Calculated properties

beta-tellurium dioxide, antimony dopant on a tellurium site | HSE06 | trap level Et − Ev (+1/−1): 1.22 eV | trap depth Ec − Et (+1/−1): 2.07 eV
ordered CaHf0.5Zr0.5O3 (P2_1/c, monoclinic), lanthanum dopant on a calcium site | r2SCAN with HSE06 band edges (remark: further charges may be stable) | trap level Et − Ev (+1/0): 5.30 eV | trap depth Ec − Et (+1/0): 0.56 eV
FO3ScTe (Pnna, orthorhombic), zirconium dopant on a scandium site, site 4c at 0.25 0 0.18 | HSE06 | trap level Et − Ev (+1/−1): 3.63 eV | trap depth Ec − Et (+1/−1): 0.96 eV
SiS2-type beryllium iodide, tellurium dopant on an iodine site | r2SCAN+rVV10 with HSE06 band edges | trap level Et − Ev (+1/0): 0.73 eV | trap depth Ec − Et (+1/0): 4.05 eV | trap level Et − Ev (0/−1): 2.17 eV | trap depth Ec − Et (0/−1): 2.61 eV